TM predicts that the K$_{2}$AgAuS$_{2}$(0 1 0) surface (C2/m, #12) (6.3 Å thick) has an ionization potential of 4.77 eV.